Computed values

When a Ga atom (bonded to 4 O at 1.81 to 1.88 Å) (the 4th highest in coupling of 4 such) in low-density amorphous InGaZnO<sub>4</sub> (5.24 g/cm³) (defect-free, quenched sample 3) is calculated with HSE06 on r²SCAN geometries (remark: such values missed their lab check; a learned potential made the glass), the ⁷¹Ga QCC (C_Q) is -12.8 MHz.